Computed values

According to LDA, GaBP2 (#115) (remark: doubtful: it includes the strain energy of another functional's geometry) has an energy of mixing from GaP and BP in the F-43m structure of 217.9 meV/atom.